First-principles data

Compound & Case & Method & Remark & Result \\
\hline
bare Au(111) surface & ordered monolayer of the alkyne C20H38 (R-C≡CH → RCC* + ½ H2, R = octadecyl), 4.58 molecules/nm², 1 per cell & rev-vdW-DF2 & this kind of calculation missed its lab check; without the herringbone reconstruction & adlayer thickness from the outermost atom of the uncoated surface to that of the adsorbates, disregarding hydrogen 20.3 Å \\
otherwise hydrogen-terminated Ge(110) surface & cell's unreacted Ge-H bonds (9, held in place) around the step GeH3* → GeH* + H2(g) (at two bonded surface atoms (Ge-GeH3 and Ge-H)), A$_{cell}$ = 1.4 nm² & PBEsol Born charges & not checked against measurements; the product may have lower forms; rough, from few k-points & total IR absorption intensity of these bonds' stretches in the step's product state (E-field along the surface normal) 98 km/mol \\
gas-phase reaction BCl3 + H2O → BCl2(OH) + HCl & - & CCSD(T)//PBE0-D3(BJ) & - & 298 K reaction enthalpy -56.9 kJ mol⁻¹ \\
the gas-phase dissociative electron attachment e⁻ + Me2SO2 → CH3SO2CH2 + H⁻ & parent molecule: dimethyl sulfone & r²SCAN-D4//ωB97X-D3(BJ) & not checked against measurements & thermodynamic threshold energy at 0 K 3.53 eV \\
reaction Ni(cyclo[C(CHCH3)CHCHCHCH])* → Ni* + cyclo[C(CHCH3)CHCHCHCH]* on NiSi2(111) & - & non-spin-polarized r²SCAN+rVV10//rev-vdW-DF2 & the same calculation in rev-vdW-DF2 missed its lab check; these minima needn't be the lowest & forward activation energy from the local minimum immediately preceding the transition state 0.060 eV; reverse E$_a$ from the product-side minimum next to the TS 0.143 eV \\
amorphous InZnO_x (In/Zn = 2/1) & O atom (bonded to 3 In and 1 Zn; 3.58 Å from the defect) at an O vacancy holding one H (charge +1; as H on metal; the missing O was bonded to 3 In; nearest metals In at 1.8 Å, In at 2.1 Å, In at 3.5 Å, In at 3.6 Å and In at 3.6 Å) & DFT (r2SCAN) & not checked against measurements; a learned potential made the glass; includes a lasting rearrangement of the glass; without the cell's charged background, about 0.2 eV higher per unit of positive charge; with the core hole its sign may differ & O 1s BE shift (initial state only) vs. mean O BE of the defect-free film 0.12 eV; defect-induced initial-state shift in the O 1s binding energy of the same atom 0.06 eV \\
amorphous Ga-Zn oxide (Ga:Zn = 1:5) & O atom (bonded to 1 Ga and 3 Zn; 3.21 Å from the defect) at interstitial H (charge -1; as a hydroxyl; nearest metals Zn at 2.3 Å, Zn at 2.4 Å, Ga at 2.5 Å, Zn at 2.5 Å and Zn at 2.6 Å) & HSE06 on r²SCAN geometries & such values missed their lab check; a learned potential made the glass; it may ionize in a larger cell; metals trap two of the electrons, and in HSE06 such forms are almost never as stable as charge +1; includes a lasting rearrangement of the glass & ¹⁷O quadrupole coupling constant (C_Q) 1.57 MHz \\
RhF6 adsorbed on Rh(111) & - & optB88-vdW//rev-vdW-DF2 & the same calculation in rev-vdW-DF2 missed its lab check on binding energies & harmonic ΔG$_{ads}$ at 200 °C, 10 Pa -3.11 eV; harmonic ΔG$_{ads}$ at 300 °C, 10 Pa -2.87 eV; harmonic ΔG$_{ads}$ at 400 °C, 10 Pa -2.63 eV \\